DFT results

α-cristobalite SiO2(101) with 4.9 single silanols per nm², reaction O-Sn(NMe2)3* + H → O-Sn(NMe2)2(NMeCH2)* + H2 (hydrogen abstraction by a radical; following O-H* + Sn(NMe2)4 → O-Sn(NMe2)3* + HNMe2; the grafted Sn is bonded to one O of the surface), 1.63 nm² cell by RPBE//r2SCAN+rVV10 (remark: not checked against measurements; no saddle was found) => overall energy barrier including desorption (largest rise from any state to a later one) 0.00 eV
strained Si(001)-2x1:Cl (−3.0% in-plane, negative for compression), reaction GeH4(g) + Cl* → H* + GeH3Cl(g) (exchange with a surface group; the two bonds swap partners) at a surface Si atom, 2.22 nm² supercell by rev-vdW-DF2//r2SCAN+rVV10 (remark: not checked against measurements; includes a rearrangement after desorption) => overall energy barrier including desorption (largest rise from any state to a later one) 1.64 eV